r2SCAN with independent particles and HSE06's gap, where absorption reaches 1 per μm run on VMg2BiO6 (space group Cmcm, orthorhombic), gap: HSE06, wavelength: 589, thickness: 500 finished: threshold energy hν for an absorption coefficient of 1 per micron = 4.70 eV
r2SCAN with independent particles and HSE06's gap, where absorption reaches 1 per μm run on CdMgSe2 (space group P-4m2, tetragonal), gap: HSE06, wavelength: 589, thickness: 500 finished: threshold energy hν for an absorption coefficient of 1 per micron = 2.48 eV
r2SCAN with independent particles and HSE06's gap, where absorption reaches 1 per μm run on YKSiS4 (space group P21, monoclinic), gap: HSE06, wavelength: 589, thickness: 500 (remark: by direct transitions alone, 0.26 eV above the indirect gap) finished: threshold energy hν for an absorption coefficient of 1 per micron = 4.13 eV
r2SCAN with independent particles and HSE06's gap, where absorption reaches 1 per μm run on calcite-type AlBO3 (space group R-3c), gap: HSE06, wavelength: 193, thickness: 500 (remark: by direct transitions alone, 0.59 eV above the indirect gap) finished: threshold energy hν for an absorption coefficient of 1 per micron = 8.53 eV